Computed values

crystal  symmetry  case  method  remark  result
Mo2SiGe3  Cm  neutral Ge vacancy (next to 5 Ge and 5 Mo), 36-atom cell  HSE06  -  electronic density of states near the Fermi level (within about 0.4 eV) 0.314 states/eV per atom
Ti2Ru3Ir3Al4  #44  neutral aluminum antisite on the ruthenium site (Al_{Ru}) (site 2 of 3), 24-atom cell  SCAN  -  electronic density of states near the Fermi level (within about 0.4 eV) 0.184 states/eV per atom
B19 TiPd  Pmma  (100) surface, 11.3 Å film  EAM (force field)  -  surface energy γ 1.39 J/m^2
TiPt2Cu  I4/mmm  (100) surface, 7.8 Å film  LDA  -  electronic density of states near the Fermi level (within about 0.2 eV) 1.058 states/eV per atom
TlCl(110) surface  #225  11.2 Å film  HSE06  -  average nearest-neighbour interatomic distance 3.124 Å; slab thickness d between the centres of the outermost atoms 9.042 Å; shortest interatomic contact 3.089 Å
MoNi8(100) surface  #139  14.9 Å film  HISS  -  calculated energy band gap 0.00 eV
Hf2Ni  #140  copper at the nickel position (Cu_{Ni}), 25% Cu  HSE06  doubtful: the average over energy may be far from the value at the Fermi level itself, and can even change the other way  electronic density of states near the Fermi level (within about 0.4 eV) 0.687 states/eV per atom
ZnAl  P4/nmm  neutral Al vacancy, 32-atom cell  r2SCAN+rVV10  doubtful  electronic density of states near the Fermi level (within about 0.4 eV) 0.333 states/eV per atom
Sb2Se2Te  R3m  Bi substituting for Sb (next to 6 Se), 1 in 14  r2SCAN+D3(BJ)  -  substitution energy E_sub -0.45 eV
TiMn2Sb  #225  -  r2SCAN  doubtful  electronic density of states near the Fermi level (within about 0.4 eV) 0.382 states/eV per atom; spin polarization near the Fermi level -34.52 %; maximum site-projected spin moment 3.458 μ_B
K2PdS2  Cmc21  (010) surface, 5.7 Å film  HISS+SOC  -  EA 1.11 eV
ScSb3Se4Te2  Cm  sheet, 2 layers  HSE06  doubtful  EA 5.61 eV